Q: What does DFT (r2SCAN) give for the (210) Co1 Fe1 P1 surface [Pnma, no. 62]?
A: The surface energy is 1.65 J/m2.